Simulation summary

* porous low-k organosilicate glass (SiCOH) with two methyl groups per three Si atoms (simulated as Si27C18O45H54), reaction Si-CH3 + HF → Si-F + CH4 of one molecule with one Si-CH3 bond, at one 1.84 Å bond picked for a low transition state, with the attacked Si bonded to O at 1.62, O at 1.62, O at 1.63 and C at 1.84 Å, and the leaving C to H at 1.09, H at 1.09, H at 1.10 and Si at 1.84 Å at angles of 110°, 111° and 111° to the bond: rev-vdW-DF2 on r²SCAN+rVV10 geometries (remark: not checked against measurements; the glass is a bond-switching model) relative energy ΔE of the reactant complex (free gas + empty glass = 0) -0.44 eV
* gaseous GeMe2(iPr), name: isopropyldimethylgermanium: ωB97M-V//ωB97X-D3(BJ) Ge 4p character of the excess-electron orbital in the relaxed anion 56 %, Ge 4s character of the excess-electron orbital in the relaxed anion 18 %, C 2p character of the excess-electron orbital in the relaxed anion 12 %, H 1s character of the excess-electron orbital in the relaxed anion 8 %, RMS radius of the excess-electron orbital in the relaxed anion 2.0 Å
* two-atom system of uncharged I and Hf in free space, lowest electronic state found, head-on collision, by centre-of-mass energy: scalar-relativistic MP2 (remark: not checked against measurements) minimum interatomic separation R_min in a collision at 300 eV 0.996 Å, minimum interatomic separation R_min in a collision at 1000 eV 0.743 Å
* W2 cluster adsorbed on monolayer MoTe2, lowest form found, unreacted with the surface: GGA-PBEsol (remark: the same calculation in r2SCAN+rVV10 missed its lab check; rests on an intact structure that is metastable against reacting with the surface) excess energy per atom relative to the bulk metal 5.38 eV, mean adsorption energy per atom relative to free atoms (positive = exothermic) 3.76 eV